Simulation summary

r²SCAN gives SrSeO4 (space group P21/c) an average Bader charge of Sr of 1.72 e, an average Bader charge of Se of 2.98 e and an average Bader charge of O of -1.17 e.

r²SCAN gives SrNi2P2 (space group No. 139) an average Bader charge of Sr of 1.43 e, an average Bader charge of Ni of 0.09 e and an average Bader charge of P of -0.80 e.

r²SCAN predicts that Zr5CoPt2 (space group No. 55) has an average Bader charge of Zr of 1.37 e, an average Bader charge of Co of -2.05 e and an average Bader charge of Pt of -2.39 e.

r²SCAN predicts that Ti3Co4Cu (space group No. 166) has an average Bader charge of Ti of 1.35 e, an average Bader charge of Co of -0.93 e and an average Bader charge of Cu of -0.34 e.

r²SCAN gives CaAu4Si (space group Cmcm) an average Bader charge of Ca of 1.46 e, an average Bader charge of Au of -0.55 e and an average Bader charge of Si of 0.73 e.

r²SCAN gives LiFe6Ge4 (space group No. 166) an average Bader charge of Li of 0.88 e, an average Bader charge of Fe of 0.19 e and an average Bader charge of Ge of -0.51 e.

r²SCAN predicts that La3Si5 (space group P-62c) has an average Bader charge of La of 1.40 e and an average Bader charge of Si of -0.84 e.

r²SCAN gives Ca2Cu3Al2 (space group No. 12) an average Bader charge of Ca of 1.33 e, an average Bader charge of Cu of -1.32 e and an average Bader charge of Al of 0.65 e.

r²SCAN predicts that ordered Sr0.625Ca0.375 (space group No. 123) has an average Bader charge of Sr of 0.55 e and an average Bader charge of Ca of -0.92 e.

r²SCAN gives LaRh6Sn4 (space group P-6m2) an average Bader charge of La of 1.59 e, an average Bader charge of Rh of -0.60 e and an average Bader charge of Sn of 0.50 e.

r²SCAN gives ordered W0.5Mo0.5Rh (space group No. 25) an average Bader charge of W of 0.69 e, an average Bader charge of Mo of 0.68 e and an average Bader charge of Rh of -0.68 e.

r²SCAN predicts that Ca3CuGa3Ge2 (space group No. 189) has an average Bader charge of Ca of 1.34 e, an average Bader charge of Cu of -0.63 e, an average Bader charge of Ga of -0.24 e and an average Bader charge of Ge of -1.33 e.

r2SCAN+rVV10 gives C13H11CuNO4 (space group No. 9) an average Bader charge of N of -1.27 e, an average Bader charge of H of 0.17 e, an average Bader charge of Cu of 1.20 e, an average Bader charge of C of 0.24 e and an average Bader charge of O of -1.23 e.

r²SCAN gives Mo2P3 (space group No. 12) an average Bader charge of Mo of 0.87 e and an average Bader charge of P of -0.58 e.

r2SCAN+U gives Rb2NaCeBr6 (space group No. 14) an average Bader charge of Rb of 0.87 e, an average Bader charge of Na of 0.88 e, an average Bader charge of Ce of 1.99 e and an average Bader charge of Br of -0.77 e.

r²SCAN gives ScMg2Rh (space group No. 99) an average Bader charge of Sc of 1.39 e, an average Bader charge of Mg of 0.59 e and an average Bader charge of Rh of -2.56 e.

r²SCAN predicts that BaTe4O9 (space group No. 15) has an average Bader charge of Ba of 1.69 e, an average Bader charge of Te of 2.38 e and an average Bader charge of O of -1.24 e.

r²SCAN predicts that LaCu2Zn3 (space group P6/mmm) has an average Bader charge of La of 1.40 e, an average Bader charge of Cu of -0.40 e and an average Bader charge of Zn of -0.20 e.

r²SCAN predicts that Ba2Ag5In5 (space group No. 47) has an average Bader charge of Ba of 1.22 e, an average Bader charge of Ag of -0.45 e and an average Bader charge of In of -0.03 e.

r²SCAN gives Pu2RuPt3Si4 (space group No. 115) an average Bader charge of Pu of 1.54 e, an average Bader charge of Ru of -0.73 e, an average Bader charge of Pt of -1.92 e and an average Bader charge of Si of 0.86 e.

r²SCAN gives TiMn4Pt15 (space group No. 123) an average Bader charge of Ti of 1.70 e, an average Bader charge of Mn of 1.12 e and an average Bader charge of Pt of -0.41 e.

r2SCAN+rVV10 predicts that ReF5 (space group No. 15) has an average Bader charge of Re of 2.93 e and an average Bader charge of F of -0.59 e.

r2SCAN+rVV10 gives TlCdAsBr6 (space group P312) an average Bader charge of Tl of 0.72 e, an average Bader charge of Cd of 1.09 e, an average Bader charge of As of 1.07 e and an average Bader charge of Br of -0.48 e.

r2SCAN+rVV10 predicts that Na4Ac3SbS8 (space group R-3m) has an average Bader charge of Na of 0.86 e, an average Bader charge of Ac of 2.03 e, an average Bader charge of Sb of 1.28 e and an average Bader charge of S of -1.36 e.

r²SCAN predicts that TlV3S5 (space group No. 12) has an average Bader charge of Tl of 0.67 e, an average Bader charge of V of 1.51 e and an average Bader charge of S of -1.04 e.

r²SCAN predicts that Na5GeP3 (space group P21/c) has an average Bader charge of Na of 0.81 e, an average Bader charge of Ge of 0.62 e and an average Bader charge of P of -1.56 e.

r²SCAN gives WFe5Al2 (space group No. 139) an average Bader charge of W of -0.02 e, an average Bader charge of Fe of -0.55 e and an average Bader charge of Al of 1.39 e.

r²SCAN predicts that Ni2ZrSn (space group Fm-3m) has an average Bader charge of Ni of -0.68 e, an average Bader charge of Zr of 1.50 e and an average Bader charge of Sn of -0.14 e.

r²SCAN gives Lu3TaO7 (space group C2221) an average Bader charge of Lu of 2.23 e, an average Bader charge of Ta of 3.04 e and an average Bader charge of O of -1.39 e.

r²SCAN predicts that rock-salt CeN has an average Bader charge of Ce of 1.76 e and an average Bader charge of N of -1.76 e.

r²SCAN gives Zr4CoSn (space group No. 124) an average Bader charge of Zr of 0.86 e, an average Bader charge of Co of -2.04 e and an average Bader charge of Sn of -1.42 e.

r²SCAN predicts that YFeNi4 (space group No. 187) has an average Bader charge of Y of 1.71 e, an average Bader charge of Fe of 0.10 e and an average Bader charge of Ni of -0.45 e.